| crystal | space group | system | method | remark | result |
|---|---|---|---|---|---|
| alpha-quartz silicon(IV) oxide | P3221 | complex formed by H in an interstitial position and B replacing Si, lowest formation energy configuration for each q | DD-r2SCAN | not checked against measurements | transition level above valence band (+1/0) 1.75 eV; pressure coefficient of the transition level's height above the valence band (+1/0) 55 meV/GPa; pressure coefficient of the transition level's depth below the conduction band (+1/0) 74 meV/GPa |
| B(SiH3)Cl2⁻(g) → BCl2(g) + SiH3⁻(g) | - | - | ωB97M-V//ωB97X-D3(BJ) | not checked against measurements | dissociation energy at 0 K 3.05 eV |
| the aqueous reaction B(NH2)2(NHB(OH)2) + H2O → B(NH2)3 + B(OH)3 | - | undissociated molecules at 1 mol/L in pure water, no explicit solvent | ωB97M-V/SMD//B3LYP-D4 | checked against only a few measurements | Gibbs energy of reaction at 25 °C -36.5 kJ/mol; electronic energy of reaction -14.1 kJ/mol |
| 4H-SiC | P63mc | P on C's site next to a vacancy of C, 4H polytype, charge +2, spin 1/2, on the quasi-cubic site of C and the quasi-cubic site of C, about C1 symmetry, nucleus: Si with 3 C at 1.83 to 1.87 Å, with the most spin | HSE06 | - | net spin on the atom (in its Voronoi cell) 0.201 electrons; net s spin on the atom (in its PAW sphere) 0.012 electrons; net p spin on the atom (in its PAW sphere) 0.064 electrons; net d spin on the atom (in its PAW sphere) 0.006 electrons |
| the second transition state in the aqueous cleavage of the Si-O bond of Si(OSiH3)3-OH (a cluster model of SiO2) by water (helped by H3PO4) | - | 3 further explicit waters, etchant at 1 mol/L, associative path; at this point: Si-O breaks | B3LYP-D4/C-PCM | - | Si-O distance (bond to the leaving group) 2.296 Å; magnitude of the imaginary frequency 85 cm-1 |
| SiGe cluster model GeH(SiH3)2-H undergoing Ge-H oxidation by aqueous HO2⁻ | - | 3 further explicit waters, etchant at 1 mol/L | ωB97M-V/SMD//B3LYP-D4 | this method missed its lab check | electronic energy of the reactant complex relative to the separated reactants -24.0 kJ/mol; electronic energy of the product complex relative to the separated reactants -383.7 kJ/mol |
| hydrogen interstitial defect in amorphous In-Ga-Zn oxide of metal composition In:Ga:Zn = 1:2:1 | - | arithmetic mean over O sites with 3-fold coordination by Ga | r2SCAN | a learned potential made the glass; not checked against measurements | energy relative to the average O site (charge +1) 0.10 eV |
| cyclo[C(CH2)CHCHCHCH]* → cyclo[C(CH2)CCHCHCH]* + H* on Al/Sc-terminated Al3Sc(111) | - | - | harmonic transition-state theory on rev-vdW-DF2 | this method missed its lab check on barriers | log10 of the forward rate constant in s⁻¹ (200 °C) -1.3; log10 of the forward rate constant in s⁻¹ (300 °C) 1.2; log10 of the forward rate constant in s⁻¹ (400 °C) 3.0; log10 of the backward rate constant in s⁻¹ (300 °C, per site at unit coverages) 1.2; log10 of the reaction probability per collision from the gas (300 °C) 0.0 |
| gas-phase reaction [Lu(NEt2)3]2 → 2 Lu(NEt2)3 | - | - | a collision-limit estimate on r2SCAN-D4//PBE0-D3(BJ) | not checked against measurements | log10 of an upper bound on the high-pressure rate constant in s⁻¹ (200 °C) -3.2; log10 of an upper bound on the high-pressure rate constant in s⁻¹ (300 °C) 1.1; log10 of an upper bound on the high-pressure rate constant in s⁻¹ (400 °C) 4.2 |
| tetragonal (P4mm) BaTiO3(001) sandwiched between SrO-terminated SrRuO3(001) electrodes under short-circuit conditions | - | 17-cation-layer film, TiO2 termination, biaxial epitaxial strain of -1%, SrRuO3 (cubic perovskite) strained to the film lattice, abrupt monodomain model, polarization pointing from the first layer to the last | r2SCAN+rVV10 | not checked against measurements | mean cation Bader charge in cation plane 1 2.30 e; mean cation Bader charge in cation plane 2 1.56 e; mean cation Bader charge in cation plane 3 2.30 e; mean cation Bader charge in cation plane 4 1.56 e; mean cation Bader charge in cation plane 5 2.29 e; mean cation Bader charge in cation plane 6 1.56 e |
| amorphous oxide with a metal composition of In:Ga:Zn = 4:2:3 | - | Ga atom (bonded to 5 O; 3.33 Å from the defect) at an O vacancy holding two H (charge +2; as one H on metal and a hydroxyl; the missing O was bonded to 3 In and 1 Zn; nearest metals In at 2.0 Å, Zn at 2.1 Å, In at 2.3 Å, In at 2.7 Å and Ga at 3.1 Å) | HSE06 on r2SCAN geometries | such values missed their lab check; a learned potential made the glass | quadrupole coupling C_Q of ⁷¹Ga 11.6 MHz |
| aluminium (Al) | Fm-3m | Re substituting for Al at the (111) coherent twin boundary | r2SCAN (VASP) | - | relaxation volume (far from the fault) -5.7 Å³ |
| amorphous oxide with a metal composition of In:Ga:Zn = 2:1:2 | - | O atom (bonded to 2 Ga and 1 Zn at 1.82 to 1.98 Å), quenched structure 2, no defects | r2SCAN | such values missed their lab check; a learned potential made the glass | quadrupole coupling C_Q of ¹⁷O 4.73 MHz; field-gradient asymmetry η 0.58 |
| bare Ru(0001) | - | one impact of a neutral 35 eV Ar atom, incident along the normal, aimed at a point 0.1 Å from the middle of the widest gap between the top atoms, on a line that passes 1.46 Å from Ru at the top and 1.58 Å from Ru at the top, slab at 0 K, depths below the host's highest atom, negative above it | r2SCAN molecular dynamics | one trajectory, not a mean | distance from the projectile to its nearest atom (at 1 fs) 4.14 Å; distance from the projectile to its nearest atom (at 6 fs) 3.54 Å; distance from the projectile to its nearest atom (at 11 fs) 2.96 Å; distance from the projectile to its nearest atom (at 16.1 fs) 2.42 Å; distance from the projectile to its nearest atom (at 21.3 fs) 1.95 Å; distance from the projectile to its nearest atom (at 27.5 fs) 1.67 Å |
| gas-phase reaction e + MoO2Cl → MoOCl + O⁺ + 2e | - | - | PBE0-D3(BJ)//ωB97X-D3(BJ) | not checked against measurements | thermochemical threshold energy at 0 K 19.85 eV |
| InGaZnO4 quenched into the amorphous state at 270 K ps⁻¹ | - | H atom (neighbours Zn at 1.68 Å (which has 4 O), Zn at 1.70 Å (4 O); nearest O at 2.40 and 2.42 Å) at interstitial H (charge 0; as H on metal; nearest metals Zn at 1.7 Å, Zn at 1.7 Å, Zn at 2.6 Å, Zn at 2.7 Å and Zn at 3.0 Å) | HSE06 on r2SCAN geometries | a learned potential made the glass; this form is never the stable one in HSE06 | isotropic ¹H hyperfine coupling 637 MHz; principal ¹H hyperfine value (smallest in size) 636 MHz; principal ¹H hyperfine value (middle in size) 636 MHz; principal ¹H hyperfine value (largest in size) 638 MHz |
| amorphous ternary oxide containing gallium and zinc in a mole ratio of 5 to 1 | - | Zn atom (bonded to 3 O; to 4 O without the defect; 3.40 Å from the defect) at an O vacancy holding two H (charge 0; as two H on metals; the missing O was bonded to 3 Ga; nearest metals Ga at 1.6 Å, Ga at 2.0 Å, Ga at 2.1 Å, Ga at 3.5 Å and Ga at 3.5 Å) | r2SCAN | such values missed their lab check; a learned potential made the glass | quadrupole coupling C_Q of ⁶⁷Zn 46.5 MHz; field-gradient asymmetry η 0.10 |
| metallic silver (Ag) | Fm-3m | self-supporting film (orientation (100), thickness 1.85 nm), 9-atomic-layer-thick film | PBEsol on rescaled r2SCAN geometries | this method missed its lab check on elements' work functions | work function 4.39 eV |
| SiH4* dissociation into SiH3* + H* on the Rh(111) surface at an acac coverage of 1.9 nm⁻² | - | 1.57 nm² cell, acac: acetylacetonate | optB88-vdW//rev-vdW-DF2 | the same calculation in rev-vdW-DF2 missed its lab check on clean surfaces' barriers; an adsorbed state may be short-lived; the saddle is mainly another motion than the bond's breaking | reverse activation barrier from the separately adsorbed products 1.62 eV |
| amorphous In-Ga-Zn oxide (In:Ga:Zn = 1:3:2) | - | Ga atom (bonded to 5 O; 3.57 Å from the defect) at interstitial H (charge -1; as H on metal; nearest metals Zn at 1.9 Å, In at 1.9 Å, Ga at 2.6 Å, In at 2.8 Å and Zn at 2.8 Å) | LAK on r2SCAN geometries | such values missed their lab check; a learned potential made the glass; usually not the lowest form at this charge; includes a lasting rearrangement of the glass; the sign means little, as η is near 1 | quadrupole coupling C_Q of ⁷¹Ga 14.8 MHz |
| neutral Y atom interacting with a neutral La atom in vacuum | - | lowest electronic state found, relative to the separated-atom limit | scalar-relativistic Hartree-Fock | not checked against measurements | interaction energy (2.4 Å apart) 1.284 eV |
| AlH(CH3)2 on Al/Ni-terminated NiAl(110) with 8.5 preadsorbed CO per nm² | - | cell cross-section 0.94 nm^2 | rev-vdW-DF2 | - | shortest bond from adsorbate H to surface Al 1.76 Å; longest Al-C bond length within the adsorbate 1.96 Å; Al-H bond length within the adsorbate 1.77 Å |
| carbon diffusion toward the stepped Mo(321) surface from below | - | carbon at 1.8 atoms/nm², resurfacing from the most favorable site at most 2.15 Å deep to the most favorable surface site | r2SCAN+rVV10 + harmonic transition-state theory on rescaled rev-vdW-DF2 geometries and vibrations | - | log10 of the rate constant in s⁻¹ (200 °C) 2.2; log10 of the rate constant in s⁻¹ (300 °C) 4.1; log10 of the rate constant in s⁻¹ (400 °C) 5.5 |
| α-PbO2-type polymorph of TiO2 with 2 Ta-for-Ti and 2 N-for-O substitutions in 8 f.u. | - | stress-free, lowest-energy arrangement identified | r2SCAN+rVV10 | this method missed its lab check; these methods wrongly put other TiO2 phases below rutile; the α-PbO2-type cell's phonons weren't tested | energy relative to the rutile phase -29.0 meV per formula unit |
| chlorinated m-HfO2(-111), Cl areal density 9.2 × 10¹⁴ cm⁻² | - | reaction Hf(OCH3)2* + 2 Cl* → Hf vacancy + HfCl2(OCH3)2(g) at a top Hf atom (originally bonded to 4 O and 3 Cl), 1.31 nm^2 surface supercell | RPBE//r2SCAN+rVV10 | not checked against measurements; includes the strain of a crowded layer; may include a rearrangement of the surface | desorption energy of the etch product -1.85 eV |
| gas-phase dissociative ionization e⁻ + MeCpH → C6H7 (SMILES [CH2]C1=CC=CC1) + H⁺ + 2 e⁻ | - | parent molecule: 1-methylcyclopentadiene | ωB97M-V//ωB97X-D3(BJ) | - | thermochemical threshold energy at 0 K 16.92 eV |
| interstitial H near the interface of amorphous ZrO2 on amorphous SiO2 | - | 0.8 Å into the amorphous SiO2 from interface 1, bonded to 1 O at charge +1, bonded to 1 Zr at charge -1, Fermi level at the VBM of amorphous ZrO2, against H2 molecules | r2SCAN | one site in one model; its depth differs with its charge; not checked against measurements | formation energy (charge +1) -2.37 eV |
| self-trapped-hole peroxide state (q = +2) in a-In-Ga-Zn-O with In:Ga:Zn = 1:3:6 | - | within a few Å of an O site at the valence band maximum, originally coordinated to four Zn atoms at 1.93, 2.02, 2.03 and 2.13 Å | r2SCAN | a learned potential made the glass; not checked against measurements, and a related check on crystals missed; one site in one model; the holes would rather be in the valence band | transition level below conduction band (+2/0) 1.48 eV; transition level above valence band (+2/0) -0.03 eV |
| gas-phase reaction Rh(allyl)(CO)2 + NH3 → Rh(NH2)(CO)2 + propene | - | - | CCSD(T)//PBE0-D3(BJ) | not checked against measurements | reaction enthalpy at 298 K 113.1 kJ/mol |
| gaseous CH3CO | - | name: acetyl radical | binary-encounter-Bethe (BEB) theory on Hartree-Fock orbitals with an ωB97M-V threshold | not checked against measurements | electron energy at the peak of the ionization cross section 86 eV |
| the aqueous cleavage of the Si-N bond of Si(NH2)3-NH2 (a cluster model of silicon nitride) by HF with HCl | - | 3 further explicit waters, etchant at 1 mol/L, its parts already together, associative path | LC-ωPBE-D3(BJ)/SMD//B3LYP-D4 | this method missed its lab check | Gibbs energy of the reactant complex relative to the separated reactants (25 °C) -49.1 kJ/mol; Gibbs energy of the first transition state relative to the separated reactants (Si-F forms, 25 °C) -27.6 kJ/mol; Gibbs energy of the first intermediate relative to the separated reactants (adduct, 25 °C) -126.4 kJ/mol; Gibbs energy of the second intermediate relative to the separated reactants (adduct, 25 °C) -125.8 kJ/mol; Gibbs energy of the second transition state relative to the separated reactants (Si-N breaks, 25 °C) -81.6 kJ/mol; Gibbs energy of the product complex relative to the separated reactants (25 °C) -158.8 kJ/mol |
| hexagonal gallium mononitride | - | Pb replacing Ga, total spin moment of 0 μB in the +1 charge state and 1 μB in the 0 charge state | HSE06 | such energies were too low in their lab check | vertical photoionization energy (electron release from charge 0) 1.20 eV; vertical emission energy if radiative (hole capture at charge 0) 2.01 eV |